Simulation summary

crystal & symmetry & case & method & remark & result \\
\hline
NbV3Au2 & P-1 & - & DFT-PBEsol & - & mean density of states in a window of roughly ±0.4 eV centred on E$_{F}$ 0.981 states/eV per atom; Hill-averaged shear modulus G$_{H}$ 58.67 GPa; modulus of elasticity (Hill average) 159.5 GPa; largest normal-mode wavenumber at the simulation cell's Brillouin-zone center 285.0 1/cm; Poisson's ratio from the Hill-averaged bulk and shear moduli 0.359; polycrystalline longitudinal sound velocity 4.779 km/s \\
rhombohedral Sn$_{3}$GeO$_{8}$ & R-3 & - & PET-OMat-S (machine-learned potential) & - & V/N 10.9 Å3/atom \\
orthorhombic SrCaMn$_{4}$P$_{4}$ & Cmmm & - & MACE-MPA-0 (machine-learned potential) & doubtful: it relaxed to a cell whose proportions differ from the given one's by over 8% & V/N 16.5 Å3/atom \\
orthorhombic Cs$_{2}$GeP$_{2}$ & Ibam & (100) plane strained biaxially by -1.2% & DFT-r2SCAN & without LO-TO splitting & ω$_{max}$(Γ) 363 1/cm \\